DFT results

* freestanding (111)-oriented Hf0.5Zr0.5O2 thin film 5 cation layers thick, cut from the ferroelectric orthorhombic Pca2_1 phase, -1.5% in-plane biaxial strain, no adsorbates, polar axis along [001], Hf and Zr on alternating planes: LDA on r²SCAN+rVV10 geometries (remark: not checked against measurements) energy of the equally strained crystal that it was cut from relative to the bulk monoclinic (P21/c) phase without strain 40.3 meV per cation, vacuum level at the polarization's positive face minus that at its negative face -1.98 eV
* freestanding (111)-oriented HfO2 thin film 5 cation layers thick, cut from the ferroelectric orthorhombic Pca2_1 phase, polar axis along c, under +3% biaxial strain, clean surfaces: one-shot HSE06 on r²SCAN+rVV10 orbitals and geometries (remark: not checked against measurements) energy of the equally strained crystal that it was cut from relative to the bulk monoclinic (P21/c) phase without strain 130.6 meV per cation
* freestanding (001)-oriented tetragonal ZrO2 (P42/nmc) thin film with a thickness of 6 cation layers, indices based on a 3.6 × 3.6 × 5.2 Å unit cell, +3% in-plane biaxial strain, no adsorbates, symmetry imposed: HSE06 on r²SCAN+rVV10 geometries (remark: not checked against measurements) energy of the equally strained crystal that it was cut from relative to the bulk monoclinic (P21/c) phase without strain 215.4 meV per cation